| Formula | System | Functional | Remark | ¹⁷O quadrupolar coupling constant C_Q [MHz] |
|---|---|---|---|---|
| a-InGaZnO4 at a low density of 5.24 g/cm³ | O atom (bonded to 2 In and 1 Ga; 2.73 Å from the defect) at an O vacancy (charge +2; the missing O was bonded to 1 In, 1 Ga and 1 Zn; nearest metals In at 2.3 Å, Zn at 2.4 Å, Ga at 2.8 Å, In at 3.1 Å and Ga at 3.4 Å) | HSE06 on r2SCAN geometries | such values missed their lab check; a learned potential made the glass | 5.16 |